Ni3GeSbAs in #63 by r²SCAN → atomic volume 15 Å^3/atom
Pb3Se2S in #62 by r2SCAN+rVV10 → atomic volume 28 Å^3/atom
MgHgTe2 in I-42d by r2SCAN+rVV10 → atomic volume 34 Å^3/atom
BeMgTe2 in #92 by r2SCAN+rVV10 → atomic volume 28 Å^3/atom